Calculated properties

CdBeSi2P4 (space group I-4) by HSE06 → calculated smallest direct band-gap energy Eg,dir 2.07 eV, mass density 3.32 g/cm³, decomposition energy (negative if stable) 51 meV per atom
Ca3LaTe4 (space group Pm-3m) by r2SCAN → magnetic moment 0.00 μB/atom
lanthanum copper oxide La4Cu2O (space group I4/mmm) by r2SCAN+rVV10 → V/N 25.2 Å³ per atom
lutetium hafnium oxide Lu2Hf2O7 (space group Fd-3m), temperature: 300 by Boltzmann equation in PET-MAD, on a structure that the potential relaxed and DFT didn't → mode-averaged relative phonon linewidth ⟨Γ/ω⟩ (MLFF + BTE, 300 K) 18.65 %
lanthanum iridium oxide La2IrO6 (space group P21/c) by r2SCAN → bulk modulus 81 GPa
Ba3CO3Cl4 (space group Pnma) by derived from AMSET without the carriers' screening of phonons (r2SCAN's bands fitted to HSE06's, with spin-orbit coupling), and from the phonons' Boltzmann equation (r2SCAN) → figure of merit zT at 900 K and optimal hole doping, with κl scaled from its 300 K value 0.053
La2TiO5 (space group Pnma), (110) surface by r2SCAN+U+rVV10 → surface energy per unit area 0.96 J m-2
lutetium zirconium oxide Lu2ZrO5 (space group Cmcm) by Boltzmann equation in r2SCAN → off-diagonal share of the lattice thermal conductivity at 300 K from r2SCAN Boltzmann transport 2.36 %, anisotropy factor κ_lat(max)/κ_lat(min) at T = 300 K from the BTE with the r2SCAN meta-GGA 1.60, lattice thermal conductivity along the least conductive direction at 300 K (r2SCAN) 8.70 W m⁻¹ K⁻¹, average phonon linewidth-to-frequency ratio at 300 K from the Boltzmann transport equation with r2SCAN 1.69 %, mean κ_lat at T = 300 K obtained by solving the phonon Boltzmann equation with r2SCAN force constants 11.79 W m⁻¹ K⁻¹